- reduced-density amorphous InGaZnO₄ (ρ = 5.24 g cm⁻³), In atom (bonded to 5 O at 2.05 to 2.20 Å) (the higher in coupling of 2 such), quenched, defect-free, sample ID 1: LAK on r2SCAN geometries (remark: such values missed their lab check, which had only other elements; a learned potential made the glass) ¹¹⁵In C_Q 165 MHz